## bare amorphous HfO2, bis(ethylcyclopentadienyl)ruthenium adsorbed on a full inhibitor layer of aniline (bound by aniline → C6H6N* + H*; 1.7 per nm²), 1.19 nm² cell
HSE06-D3(BJ)//r2SCAN+rVV10 results
remark: not checked against measurements; crowded by its periodic images; one patch of a glass that a learned potential made
energy of molecular adsorption, with negative values meaning bound: -1.19 eV

## Si(100)-(2×1) with one Si–OH and one Si–H per dimer and all Si–OH sites along the same edge of the row, reaction Si-H* + Ru(tmm)(CO)3 → Si-Ru(CO)3(tmm·H)* (Ru(tmm)(CO)3 = tricarbonyl(trimethylenemethane)ruthenium), 1.18 nm² cell, gas at 10 Pa
transition-state theory on r2SCAN+rVV10 results
remark: this method missed its lab check on sticking probabilities; from a constrained structure, not a true saddle; the product can fall back, so it assumes a further step that takes 1 s; with estimated vibrations
log10 of the net rate per site in s⁻¹ at 150 °C, ignoring competing reactions: -14.0
log10 of the net rate per site in s⁻¹ at 250 °C, ignoring competing reactions: -11.5
log10 of the net rate per site in s⁻¹ at 350 °C, ignoring competing reactions: -10.1
log10 of the net rate per site in s⁻¹ at 450 °C, ignoring competing reactions: -10.3

## Si0.5Ge0.5(100)-(2×1), with one H on each dimer atom, reaction PH2(tBu) → PH2* + tBu* (opening one of the surface's Si-Ge bonds; PH2(tBu) = (tert-butyl)phosphine), 1.22 nm² cell, gas at 10 Pa
transition-state theory on rev-vdW-DF2//r2SCAN+rVV10 results
remark: this method missed its lab check on sticking probabilities; a lower path may exist; one random arrangement of the alloy; with estimated vibrations
log10 of the net rate per site in s⁻¹ at 150 °C, ignoring competing reactions: -20.8
log10 of the net rate per site in s⁻¹ at 250 °C, ignoring competing reactions: -16.8
log10 of the net rate per site in s⁻¹ at 350 °C, ignoring competing reactions: -14.1
log10 of the net rate per site in s⁻¹ at 450 °C, ignoring competing reactions: -12.6

## bare Ru(10-10) slab, reaction Hf(NMe2)4 → Hf(NMe2)3* + NMe2* (Hf(NMe2)4 = tetrakis(dimethylamido)hafnium) at a full inhibitor layer of (dimethylamino)trimethylsilane (bound by SiMe3(NMe2) → SiC5H14N* + ½ H2; 2.2 per nm²), 0.92 nm² cell
optB88-vdW//r2SCAN+rVV10 results
remark: not checked against measurements; an unconfirmed saddle; crowded by its periodic images; its electronic state is in doubt; r2SCAN+rVV10's magnetism here may be an artefact; the inhibitors move aside, over an unknown barrier
activation barrier relative to the adsorbed state: 2.43 eV

## rutile SnO2(110), hydroxylated (terminal OH: 4.7 nm⁻², bridging OH: 4.7 nm⁻²), reaction O-H* + Ru(tmm)(CO)3 → O-Ru(CO)3(tmm·H)* (Ru(tmm)(CO)3 = tricarbonyl(trimethylenemethane)ruthenium) at a full inhibitor layer of (dimethylamino)trimethylsilane (bound by SiMe3(NMe2) + H* → SiC3H9* + C2H7N; 2.3 per nm²), 1.29 nm² cell, gas at 10 Pa
transition-state theory on r2SCAN+rVV10 results
remark: not checked against measurements; from a constrained structure, not a true saddle; other bonds change too; sensitive to the slab's thickness; with estimated vibrations
Arrhenius activation energy of the reaction from the adsorbed state at 250 °C: 3.29 eV
log10 of the first-order pre-exponential factor for reaction of the adsorbed species in s⁻¹ at 250 °C: 12.9
log10 k_fwd (k_fwd in s⁻¹, adsorbed reactant) at 250 °C: -18.8
log10 of the reaction probability per impingement at T = 250 °C: -33.6

## bare W(110) slab, MoF6 adsorbed on a full inhibitor layer of butanethiol (bound by BuSH → C4H9S* + ½ H2; 6.1 per nm²), 1.48 nm² cell
rev-vdW-DF2//r2SCAN+rVV10 results
remark: not checked against measurements; the adsorbed precursor is ionized, so this holds only at about one per cell
energy of molecular adsorption, with negative values meaning bound: -1.34 eV

## bare ruthenium (0001) vs. bare amorphous HfO2, initial uptake of (1-ethyl-1,4-cyclohexadiene)(ethylbenzene)ruthenium with no inhibitor, precursor at 10 Pa
transition-state theory on rev-vdW-DF2//r2SCAN+rVV10 (no better than guessing on published processes) results
remark: this method missed its lab check on sticking probabilities; first steps on ideal surfaces, not a film's selectivity; one patch of a glass that a learned potential made; the limits are for a further step that takes 1 s or no time; this approach missed its lab check on selectivity; uptake on Ru(0001) may be too high; uptake on bare HfO2 is rough
lower-bound estimate of lg[R(Ru(0001))/R(bare HfO2)], T = 150 °C: 0.0
upper limit of log10 of the uptake rate on Ru(0001) over that on bare HfO2 at 150 °C: 7.2

## amorphous Al2O3 with 7.2 OH per nm², reaction [C6H6N]* + GaCl3 → Cl* + [C6H6N]GaCl2 at a full inhibitor layer of aniline (bound by aniline + OH* → C6H6N* + H2O; 4.5 per nm²), less one molecule per cell,, 1.11 nm² cell, gas at 10 Pa
transition-state theory on optB88-vdW//r2SCAN+rVV10 results
remark: not checked against measurements; from a constrained structure, not a true saddle; one patch of a glass that a learned potential made; the slab has a lower form; with estimated vibrations
log10 of the net rate per site in s⁻¹ at 150 °C, ignoring competing reactions: -0.5
log10 of the net rate per site in s⁻¹ at 250 °C, ignoring competing reactions: 1.3
log10 of the net rate per site in s⁻¹ at 350 °C, ignoring competing reactions: 1.3

## AlN(0001), with NH2 on three in four of the top Al atoms and NH3 on the rest, carrying the product of N-H* + Ru(cymene)(chd) → N-Ru(cymene)(chd·H)*, reaction Ru(cymene)(chd·H)* + H2 → Ru(chd·H)(H2)* + cymene (with the co-reactant's H-H bond parted), 1.00 nm² cell
HSE06-D3(BJ)//r2SCAN+rVV10 results
remark: not checked against measurements; a lower path may exist; a structure isn't fully relaxed; crowded by its periodic images; the ligand could probably leave far faster unaided; the polar slab has an unscreened field; the precursor's own reaction is doubtful; the reference surface relaxed to a lower form
highest energy barrier from a minimum lying on the path itself: 0.15 eV

## pristine (100) surface of TiN, reaction Ru(acac)2(CO)2 → C12H13O6Ru* + H* (by C-H scission, with the H going to the surface's N; Ru(acac)2(CO)2 = bis(acetylacetonato)dicarbonylruthenium), 1.78 nm² cell, gas at 10 Pa
transition-state theory on optB88-vdW//r2SCAN+rVV10 results
remark: r2SCAN+rVV10 missed its lab check on sticking probabilities
log10(k_rev/s⁻¹) at 250 °C: 8.2

## a-SiO2 with an OH site density of 4.1 sites/nm², reaction O-H* + Ir(MeCp)(chd) → O-Ir(chd)* + MeCpH (Ir(MeCp)(chd) = (1,3-cyclohexadiene)(methylcyclopentadienyl)iridium), 1.45 nm² cell, gas at 10 Pa
transition-state theory on HSE06-D3(BJ)//r2SCAN+rVV10 results
remark: r2SCAN+rVV10 missed its lab check on sticking probabilities; a lower path may exist; one patch of a glass that a learned potential made; the slab has a lower form
Arrhenius activation energy of the reaction from the adsorbed state at 250 °C: 1.85 eV
log10 k_fwd (k_fwd in s⁻¹, adsorbed reactant) at 250 °C: -4.7
log10(k_rev/s⁻¹) at 250 °C: 3.8
log10 of the reaction probability per impingement at T = 250 °C: -12.4

## model native oxide of Mo (amorphous MoO3, 4.1 OH per nm²) bearing O-MoF5* from O-H* + MoF6 → O-MoF5* + HF, reaction MoF5* + H2 → MoHF4* + HF, 1.46 nm² cell, gas at 10 Pa
transition-state theory on r2SCAN+rVV10 results
remark: not checked against measurements; from a constrained structure, not a true saddle; one patch of a glass that a learned potential made; the precursor's own reaction is doubtful; with estimated vibrations
log10 of the net rate per site in s⁻¹ at 150 °C, ignoring competing reactions: -13.2
log10 of the net rate per site in s⁻¹ at 250 °C, ignoring competing reactions: -10.0
log10 of the net rate per site in s⁻¹ at 350 °C, ignoring competing reactions: -7.7
log10 of the net rate per site in s⁻¹ at 450 °C, ignoring competing reactions: -6.1

## bare Cu(111) slab, bis(ethylcyclopentadienyl)ruthenium adsorbed on a full inhibitor layer of butyl(dimethylamino)dimethylsilane (bound by SiMe2(nBu)(NMe2) → SiC8H20N* + ½ H2; 1.3 per nm²), 1.48 nm² cell
transition-state theory on r2SCAN+rVV10 results
remark: not checked against measurements; with estimated vibrations
Arrhenius Ea for molecular desorption at 250 °C: 0.78 eV
log10 of the frequency factor for molecular desorption in s⁻¹ at 250 °C: 18.2
log10 of the rate coefficient for molecular desorption in s⁻¹ at 150 °C: 8.9
log10 of the rate coefficient for molecular desorption in s⁻¹ at 250 °C: 10.7
log10 of the rate coefficient for molecular desorption in s⁻¹ at 350 °C: 11.9

## hydroxylated hexagonal La2O3(0001), with 10.0 OH per nm², reaction O-H* + HfCl4 → O-HfCl3* + HCl, 1.20 nm² cell, gas at 10 Pa
transition-state theory on rev-vdW-DF2//r2SCAN+rVV10 results
remark: not checked against measurements; other bonds change too; the slab has a lower form; the surface has many forms, and lower ones may exist
Arrhenius activation energy for desorption of the gaseous product at 250 °C: 0.44 eV
log10 k in s⁻¹ for the product desorption step at 250 °C: 11.0

## amorphous Si3N4 with 4.3×10¹⁴ cm⁻² NH2 and 4.3×10¹⁴ cm⁻² NH, reaction N-H* + MoCp2H2 → N-MoH(C5H5)2* + H2 (MoCp2H2 = bis(cyclopentadienyl)dihydridomolybdenum) at a full inhibitor layer of acetic acid (bound by AcOH + NH2* → C2H3O2* + NH3; 4.3 per nm²), less one molecule per cell,, 1.16 nm² cell, gas at 10 Pa
transition-state theory on ωB97M-V//r2SCAN+rVV10 results
remark: not checked against measurements; a structure isn't fully relaxed; from a constrained structure, not a true saddle; its edge-sharing tetrahedra may be unusually reactive; one patch of a glass that a learned potential made; the slab has a lower form; with estimated vibrations
log10 k_fwd (k_fwd in s⁻¹, adsorbed reactant) at 250 °C: -22.6

## bare c-TaN(100) (distorted), reaction Ru(acac)3 → C15H20O6Ru* + H* (by C-H scission, on the surface's metal atoms; Ru(acac)3 = tris(acetylacetonato)ruthenium), 1.54 nm² cell
optB88-vdW//r2SCAN+rVV10 results
remark: r2SCAN+rVV10 missed its lab check on barriers; crowded by its periodic images; its electronic state is in doubt; the adsorbed molecule has a nearly broken bond; the ideal slab's distortion is peculiar to this cell
activation barrier relative to the adsorbed state: 0.73 eV

## amorphous WO3 with 4.1 OH per nm² (a model of tungsten's native oxide), carrying the product of MoO2(acac)2 → MoO2(acac)* + acac*, reaction MoO2(acac)* + H2 → (MoO2(acac)·H2)* (with its H-H bond parted), 1.46 nm² cell, gas at 10 Pa
transition-state theory on rev-vdW-DF2//r2SCAN+rVV10 results
remark: not checked against measurements; a spin crossing wasn't calculated; one patch of a glass that a learned potential made; the path was followed in a higher electronic state; the precursor's own reaction is doubtful; with estimated vibrations
log10 k_fwd (k_fwd in s⁻¹, adsorbed reactant) at 250 °C: -4.9

## hydroxylated wurtzite ZnO(0001), with 5.6 bridging OH per nm², bis(ethylcyclopentadienyl)ruthenium adsorbed on a full inhibitor layer of (dimethylamino)trimethylsilane (bound by SiMe3(NMe2) + H* → SiC3H9* + C2H7N; 2.8 per nm²), less one molecule per cell,, 1.44 nm² cell, gas at 10 Pa
transition-state theory on r2SCAN+rVV10 results
remark: not checked against measurements; the polar slab has an unscreened field; with estimated vibrations
log₁₀ of the equilibrium fractional surface coverage of the undissociated molecule at 250 °C, reactions excluded: -5.2

## bare Mo(110) slab, reaction [C4H7O]* + MoF6 → F* + [C4H7O]MoF5* at a full inhibitor layer of butanal (bound by butanal → C4H7O* + ½ H2; 5.9 per nm²), less one molecule per cell,, 1.54 nm² cell
rev-vdW-DF2//r2SCAN+rVV10 results
remark: not checked against measurements
reaction energy from the separated reactants to the adsorbed products: -1.00 eV

## bare Co(0001) slab, reaction Ru(chd)(CO)3 → Ru(CO)3* + chd* (Ru(chd)(CO)3 = tricarbonyl(1,3-cyclohexadiene)ruthenium), 0.84 nm² cell
r2SCAN+rVV10 results
remark: not checked against measurements
reaction energy with the products still adsorbed and the surface annealed, referenced to the separated reactants: -2.90 eV

## wurtzite CoO(0001) with 5.7 bridging OH per nm² (a model of cobalt's native oxide), reaction Ru(tmm)(CO)3 → C7H5O3Ru* + H* (by C-H scission, and then H2O leaves to the gas; Ru(tmm)(CO)3 = tricarbonyl(trimethylenemethane)ruthenium) at a full inhibitor layer of butanethiol (bound by BuSH + OH* → C4H9S* + H2O; 5.7 per nm²), less one molecule per cell,, 1.40 nm² cell, gas at 10 Pa
transition-state theory on rev-vdW-DF2//r2SCAN+rVV10 results
remark: not checked against measurements; from a constrained structure, not a true saddle; the highest top is that of the by-product's leaving; the true top may be higher; this method nearly closes the oxide's gap; with estimated vibrations
log10 k_fwd (k_fwd in s⁻¹, adsorbed reactant) at 250 °C: -19.2

## a-InGaZnO4 with an OH site density of 6.9 sites/nm², reaction O-H* + Ru(PhEt)(Et-chd) → O-Ru(Et-chd)(PhEt·H)* (Ru(PhEt)(Et-chd) = (1-ethyl-1,4-cyclohexadiene)(ethylbenzene)ruthenium), 1.16 nm² cell, gas at 10 Pa
transition-state theory on r2SCAN+rVV10 results
remark: this method missed its lab check on sticking probabilities; a higher saddle may lie on the way; a lower path may exist; an unconfirmed saddle; crowded by its periodic images; from a constrained structure, not a true saddle; one patch of a glass that a learned potential made; the product can fall back, so it assumes a further step that takes 1 s; the slab has a lower form; with estimated vibrations
log10 of the net rate per site in s⁻¹ at 150 °C, ignoring competing reactions: -10.9
log10 of the net rate per site in s⁻¹ at 250 °C, ignoring competing reactions: -11.9
log10 of the net rate per site in s⁻¹ at 350 °C, ignoring competing reactions: -12.6
log10 of the net rate per site in s⁻¹ at 450 °C, ignoring competing reactions: -13.1

## copper native-oxide model Cu2O(100) (5.6 bridging OH nm⁻²) with the O-MoOCl3* formed by O-H* + MoOCl4 → O-MoOCl3* + HCl, reaction MoOCl3* + H2 → MoHOCl2* + HCl, 1.43 nm² cell, gas at 10 Pa
transition-state theory on r2SCAN+rVV10 results
remark: not checked against measurements; the precursor's own reaction is doubtful
Arrhenius activation energy of the reaction from the adsorbed state at 250 °C: 1.02 eV
log10 of the first-order pre-exponential factor for reaction of the adsorbed species in s⁻¹ at 250 °C: 9.7
log10 k_fwd (k_fwd in s⁻¹, adsorbed reactant) at 250 °C: -0.1
log10(k_rev/s⁻¹) at 250 °C: 12.1
Arrhenius activation energy for desorption of the gaseous product at 250 °C: 0.29 eV
log₁₀ of the Arrhenius prefactor for desorption of the gaseous reaction product, in s⁻¹, at 250 °C: 14.8

## bare Ge(100), with buckled dimers (p(2×2)), reaction PH2(tBu) → PH(tBu)* + H* (PH2(tBu) = (tert-butyl)phosphine), 1.28 nm² cell
rev-vdW-DF2//r2SCAN+rVV10 results
remark: not checked against measurements
reaction energy from the separated reactants to the adsorbed products: -1.35 eV